InGaZnO4 (amorphous, quench rate = 3 K/ps), Ga atom (bonded to 4 O; 3.61 Å from the defect) at an O vacancy (charge +2; the missing O was bonded to 3 In; nearest metals In at 1.9 Å, In at 2.3 Å, In at 2.3 Å, Ga at 3.0 Å and Ga at 3.5 Å) by HSE06 on r²SCAN geometries (remark: such values missed their lab check; a learned potential made the glass) → ⁷¹Ga quadrupole coupling constant (C_Q) -23.9 MHz